Calculated properties

Cs3MnO3 (P-1), (001) surface, O-terminated, with Cs beneath by r2SCAN+U (remark: The ionisation energy lies outside the usual range, so it may be wrong) => perpendicular relaxation of the outermost oxygen atoms away from the slab's central plane -0.11 Å